[r2SCAN] Ga2 Mg1 Pt2 Sr1 [P-3m1]: plasma frequency = 5.92 eV, rms Fermi velocity = 8.68 ×10⁵ m/s, resistivity times mean free path = 13.0 ×10⁻¹⁶ Ω m², lowest plasma frequency = 2.86 eV, highest plasma frequency = 6.96 eV, resistivity times mean free path along best axis = 9.63 ×10⁻¹⁶ Ω m²
[r2SCAN] Al3 Fe8 Nb1 [P3m1]: plasma frequency = 2.86 eV, rms Fermi velocity = 2.73 ×10⁵ m/s, resistivity times mean free path = 18.4 ×10⁻¹⁶ Ω m², lowest plasma frequency = 2.49 eV, highest plasma frequency = 3.48 eV, resistivity times mean free path along best axis = 14.0 ×10⁻¹⁶ Ω m²
[r2SCAN] Ag2 Bi2 Pd5 [C2/m]: plasma frequency = 4.47 eV, rms Fermi velocity = 4.96 ×10⁵ m/s, resistivity times mean free path = 13.2 ×10⁻¹⁶ Ω m², lowest plasma frequency = 4.29 eV, highest plasma frequency = 4.72 eV, resistivity times mean free path along best axis = 12.3 ×10⁻¹⁶ Ω m²
[r²SCAN+rVV10] Sr6Ge2NS [P21/c]: plasma frequency = 1.08 eV, rms Fermi velocity = 1.55 ×10⁵ m/s, resistivity times mean free path = 69.9 ×10⁻¹⁶ Ω m², lowest plasma frequency = 0.68 eV, highest plasma frequency = 1.28 eV, resistivity times mean free path along best axis = 50.6 ×10⁻¹⁶ Ω m²
[r²SCAN+rVV10] In2Ta3Te6 [R32]: plasma frequency = 1.88 eV, rms Fermi velocity = 3.14 ×10⁵ m/s, resistivity times mean free path = 47.0 ×10⁻¹⁶ Ω m², lowest plasma frequency = 1.18 eV, highest plasma frequency = 2.14 eV, resistivity times mean free path along best axis = 37.0 ×10⁻¹⁶ Ω m²
[r2SCAN] Sc2HfTiP4 [P2/m]: plasma frequency = 4.56 eV, rms Fermi velocity = 5.45 ×10⁵ m/s, resistivity times mean free path = 13.8 ×10⁻¹⁶ Ω m², lowest plasma frequency = 4.34 eV, highest plasma frequency = 4.76 eV, resistivity times mean free path along best axis = 13.0 ×10⁻¹⁶ Ω m²
[r²SCAN+rVV10] S1 Se2 Tl4 [Cmcm]: plasma frequency = 0.60 eV, rms Fermi velocity = 3.39 ×10⁵ m/s, resistivity times mean free path = 487 ×10⁻¹⁶ Ω m², lowest plasma frequency = 0.47 eV, highest plasma frequency = 0.70 eV, resistivity times mean free path along best axis = 381 ×10⁻¹⁶ Ω m²
[r2SCAN] Al1 Ga1 Si2 Sr3 [Imm2]: plasma frequency = 2.39 eV, rms Fermi velocity = 4.64 ×10⁵ m/s, resistivity times mean free path = 41.8 ×10⁻¹⁶ Ω m², lowest plasma frequency = 0.85 eV, highest plasma frequency = 3.10 eV, resistivity times mean free path along best axis = 23.9 ×10⁻¹⁶ Ω m²